DFT results

PET-OMAD-S (machine-learned potential) gives Mo1 N6 Zr5 in P-3m1 an elastic constant C44 of 177.1 GPa, a Poisson's ratio (Hill average) of 0.311, a longitudinal speed of sound in a polycrystal of 7.228 km/s, a transverse speed of sound in a polycrystal of 3.783 km/s and an elastic Debye temperature of 559.4 K.
HSE06 gives Al3NAs2 in I-4m2 (+3% biaxial strain in the (001) plane) a computed band gap of 1.43 eV.
MS-PBEl gives Cr1 Mo3 in Immm a computed band gap of 0.00 eV.
SevenNet-l3i5 (machine-learned potential) gives LaPdInGa2 in I-4m2 (on the lattice of LaPdHgGa2) a lowest optical phonon at the zone centre (negative if imaginary) of 21.69 cm⁻¹.